Calculated properties

formula; symmetry; functional; result
Sc₄Ir₂Si; R3̄m; DFT (r2SCAN); states at the Fermi level 0.43 per eV per atom
PaGeO₄Br; C2/m; DFT (r2SCAN); energy of formation -2.58 eV/atom